First-principles data

Formula, Symmetry, Functional, Result
Ti2OsPtSb2 (titanium osmium platinum antimonide), I-42d, DFT-r2SCAN, calculated electronic band gap 1.07 eV
Mo3C2, R-3c, DFT-r2SCAN, elastic modulus c11 471 GPa; elastic modulus c12 191 GPa; elastic modulus c13 261 GPa; elastic modulus c33 440 GPa; elastic modulus c44 94.5 GPa; elastic modulus c14 -31.7 GPa
intermetallic KIrIn3, Pm-3m, DFT-r2SCAN, perceptual lightness L* 73; a* -1; b* -2; chroma (C*ab) 2
KNpF6 (potassium neptunium fluoride), P-31c, r2SCAN+U, atomic volume 20.1 A^3/atom